{"formula": "Fr4TcO5", "sg": "I4", "xc": "DFT-r2SCAN", "electron mass (in the ab plane) [m_e]": 2.9, "electron mass (along c) [m_e]": 6.5}
{"formula": "Pa2ThLa3N6", "sg": "C2/m, #12", "xc": "DFT-r2SCAN", "resistivity times mean free path along worst axis [×10⁻¹⁶ Ω m²]": 25.7}
{"formula": "Ag9Mg3La2", "sg": "C222, #21", "xc": "DFT-r2SCAN", "electrons per atom (filled shells, La 5d)": 2.5, "band centre from the Fermi level (filled shells, La 5d) [eV]": -2.26, "electrons per atom (filled shells, La 4f)": 0.2, "band centre from the Fermi level (filled shells, La 4f) [eV]": -2.13, "electrons per atom (filled shells, Ag 4d)": 9.8, "band centre from the Fermi level (filled shells, Ag 4d) [eV]": -5.09}
{"formula": "Cs2LiTlCl6", "sg": "Fm-3m", "xc": "r2SCAN + spin-orbit coupling", "valence spin splitting [meV]": 0.00, "valence spin splitting coefficient α [eV Å]": 0.00, "conduction spin splitting [meV]": 0.00, "conduction spin splitting coefficient α [eV Å]": 0.00}
{"formula": "Ir2MgLa2", "sg": "P4/mbm, #127", "xc": "DFT-r2SCAN", "unscreened plasma energy of free electrons [eV]": 2.15, "least unscreened plasma energy over polarisations [eV]": 1.44, "lowest plasmon [eV]": 11.50, "sunlight absorbed by an opaque piece [%]": 42, "daylight through a 10 nm film [%]": 17, "width of hyperbolic range [eV]": 0.00}
{"formula": "Ti11Rh4Zn9", "sg": "Cmmm", "xc": "DFT-r2SCAN", "magnetic moment [μB/atom]": 0.11}
{"formula": "Au3Ni4", "sg": "I4/mmm, #139", "xc": "DFT-r2SCAN", "formation energy [eV/atom]": 0.10}
{"formula": "Cu4PdSr2Si3", "sg": "P-4m2, #115", "xc": "DFT-r2SCAN", "states at the Fermi level [per eV per atom]": 0.40}
{"formula": "Sr3Rh4Sb4", "sg": "Immm", "xc": "DFT-r2SCAN", "permittivity at 633 nm (ε1)": -2.3, "permittivity at 633 nm (ε2)": 12}
{"formula": "GaNi2Ba2", "sg": "R-3m, #166", "xc": "r2SCAN+rVV10", "reflectance (450 nm) [%]": 47, "reflectance (550 nm) [%]": 47, "reflectance (633 nm) [%]": 46, "reflectance (650 nm) [%]": 45}
{"formula": "Ag4LaBa3", "sg": "P4/mmm, #123", "xc": "DFT-r2SCAN", "colour CIELAB (L*)": 66, "colour CIELAB (a*)": 2, "colour CIELAB (b*)": -10, "colour CIELAB (C*)": 10}
{"formula": "Al4PtNi15", "sg": "P4/mmm, #123", "xc": "DFT-r2SCAN", "bulk modulus [GPa]": 205}
{"formula": "LaBa3Te4", "sg": "Cmmm, #65", "xc": "r2SCAN+rVV10", "interband ε2 (0.5 eV)": 0.70, "interband ε2 (0.75 eV)": 1.0, "interband ε2 (1 eV)": 1.3, "interband ε2 (1.25 eV)": 1.3, "interband ε2 (1.5 eV)": 0.47, "interband ε2 (2 eV)": 0.26}
{"formula": "Zn4Pt3MgCa2", "sg": "P-4m2, #115", "xc": "DFT-r2SCAN", "shear modulus [GPa]": 26.6, "Young's modulus [GPa]": 72.4, "Poisson ratio": 0.36, "density [g/cm³]": 8.41, "hydrostatic bulk modulus [GPa]": 86.8, "universal anisotropy index": 0.48}
{"formula": "Ga4Zn3PdLa2", "sg": "P-4m2, #115", "xc": "DFT-r2SCAN", "volume [Å³/atom]": 19.5}
{"formula": "RuLaBa2O6", "sg": "R-3, #148", "xc": "DFT-r2SCAN", "distance to the next valence band of its spin [eV]": 0.18}
{"formula": "Al8Co2Yb", "sg": "Pbam, #55", "xc": "DFT-r2SCAN", "elastic constant (C11) [GPa]": 212, "elastic constant (C12) [GPa]": 52.7, "elastic constant (C13) [GPa]": 57.3, "elastic constant (C22) [GPa]": 196, "elastic constant (C23) [GPa]": 67.0, "elastic constant (C33) [GPa]": 218}
{"formula": "BiRhSr", "sg": "Pnma, #62", "xc": "r2SCAN+rVV10", "plasma frequency [eV]": 3.20, "rms Fermi velocity [×10⁵ m/s]": 4.16, "resistivity times mean free path [×10⁻¹⁶ Ω m²]": 20.8, "lowest plasma frequency [eV]": 2.75, "highest plasma frequency [eV]": 3.70, "resistivity times mean free path along best axis [×10⁻¹⁶ Ω m²]": 16.4}
{"formula": "Pu3MnTl4O12", "sg": "Im-3m, #229", "xc": "DFT-r2SCAN", "volume [Å³/atom]": 15.2}
{"formula": "C7H7BBr2O4", "sg": "P-1", "xc": "r2SCAN+rVV10 shifted to the HSE06 gap", "refractive index at 589 nm (at 8° from a)": 1.58, "refractive index at 589 nm (at 24° from b)": 1.91, "refractive index at 589 nm (at 22° from c)": 2.06}
{"formula": "Sn4Cu2La3", "sg": "C2/m, #12", "xc": "DFT-r2SCAN", "colour CIELAB (L*)": 73, "colour CIELAB (a*)": 2, "colour CIELAB (b*)": 0.00, "colour CIELAB (C*)": 2}
{"formula": "C10H23NO4", "sg": "P-1, #2", "xc": "r2SCAN+rVV10", "hole mass (at 15° from the normal to the ac plane) [m_e]": 44}
{"formula": "TlAgCa", "sg": "P-6m2, #187", "xc": "DFT-r2SCAN", "colour CIELAB (L*)": 83, "colour CIELAB (a*)": -5, "colour CIELAB (b*)": -3, "colour CIELAB (C*)": 6}
{"formula": "In2MnCdCl6", "sg": "R-3, #148", "xc": "r2SCAN+U+rVV10", "electron effective mass [m_e]": 0.54}
{"formula": "K2Pb2USe6", "sg": "C2/m", "xc": "DFT-HSE06", "computed least direct gap [eV]": 1.78, "computed band gap with spin-orbit coupling [eV]": 1.47, "computed least direct gap with spin-orbit coupling [eV]": 1.52}
{"formula": "CaHfSi2O7", "sg": "C2", "xc": "r2SCAN shifted to the HSE06 gap", "refractive index at long wavelengths": 1.73, "electronic permittivity": 2.98, "refractive index at 589 nm": 1.74, "birefringence at long wavelengths": 0.044, "birefringence at 589 nm": 0.046, "Abbe number": 62}
{"formula": "InKGe2O6", "sg": "C2/c, #15", "xc": "DFT-r2SCAN", "formation energy [eV/atom]": -1.91}
{"formula": "Al12Mn5Eu2", "sg": "R-3m, #166", "xc": "DFT-r2SCAN", "resistivity times mean free path along worst axis [×10⁻¹⁶ Ω m²]": 35.7, "spin polarisation of current [%]": 19}
{"formula": "Au2Zr", "sg": "P6/mmm, #191", "xc": "DFT-r2SCAN", "plasma frequency [eV]": 5.56, "rms Fermi velocity [×10⁵ m/s]": 6.25, "resistivity times mean free path [×10⁻¹⁶ Ω m²]": 10.6, "lowest plasma frequency [eV]": 5.03, "highest plasma frequency [eV]": 6.49, "resistivity times mean free path along best axis [×10⁻¹⁶ Ω m²]": 7.56}
{"formula": "HP-SnPdLa", "xc": "DFT-r2SCAN", "elastic constant (C11) [GPa]": 135, "elastic constant (C12) [GPa]": 51.9, "elastic constant (C13) [GPa]": 69.5, "elastic constant (C33) [GPa]": 141, "elastic constant (C44) [GPa]": 46.2}
{"formula": "ScSrRbF6", "sg": "Imma, #74", "xc": "DFT-r2SCAN", "distance to the next valence band [eV]": 0.04}
{"formula": "Mg2CeP2", "sg": "P-3m1, #164", "xc": "DFT-r2SCAN", "mean Bader basin volume (Ce) [Å³]": 22.6, "mean Bader basin volume (Mg) [Å³]": 6.4, "mean Bader basin volume (P) [Å³]": 37.0}